With RPBE//rev-vdW-DF2, we obtain for the reaction SiH(CH3)3* → SiH(CH3)2* + CH3* on Ru(0001) (remark: it probably has a faster way to split; the reactant is unbound in this method, so this means little) a reaction barrier measured from the adsorbed reactant of 1.54 eV.
Calculations on PO* + * → O* + P* on Al/Rh-terminated RhAl(110), with * a surface site with rev-vdW-DF2 (remark: this method missed its lab check) yield a reaction barrier measured from the adsorbed reactant of 0.57 eV.
With RPBE//rev-vdW-DF2, we obtain for *CH3 → *CH2 + *H on C54-TiSi2(111) (Si-terminated) a reaction barrier measured from the adsorbed reactant of 0.96 eV.
With optB88-vdW//rev-vdW-DF2, we obtain for the reaction Al(C2H5)3I* → Al(C2H5)2I* + C2H5* on Al-terminated Al3Ti(110) (remark: the same calculation in rev-vdW-DF2 missed its lab check; the saddle is mainly another motion than the bond's breaking) a reaction barrier measured from the adsorbed reactant of 0.33 eV.
Calculations on the reaction CCN* → C2* + N* on Si-terminated tetragonal MoSi2(112) with r2SCAN+rVV10//rev-vdW-DF2 (remark: the same calculation in rev-vdW-DF2 missed its lab check; a much lower path may exist) yield a reaction barrier measured from the adsorbed reactant of 1.86 eV.
With RPBE//rev-vdW-DF2, we obtain for the reaction AlH(N(CH3)2)2* → AlH(N(CH3)2)* + N(CH3)2* on Al/Sc-terminated Al3Sc(111) a reaction barrier measured from the adsorbed reactant of 0.81 eV and a transition-state energy relative to the gas-phase reactant of -0.12 eV.
With RPBE//rev-vdW-DF2, we obtain for the reaction CH3C(CH2)(CH3)NH2* → CH3C(CH)(CH3)NH2* + H* on Cu(111) a reaction barrier measured from the adsorbed reactant of 1.31 eV.
With optB88-vdW//rev-vdW-DF2, we obtain for I atom transfer from adsorbed SiI2CH2CHCH2 to the Si-terminated NiSi2(111) surface, leaving SiICH2CHCH2* (remark: the same calculation in rev-vdW-DF2 missed its lab check) a reaction barrier measured from the adsorbed reactant of 0.52 eV.